DFT results

Q: What does SCAN+rVV10 give for a neutral Y-on-In antisite (Y_In) in Au2In3PtY3 (P31m) (27-atom supercell)?
A: The density of states within about 0.4 eV of the Fermi level is 0.478 states/eV per atom.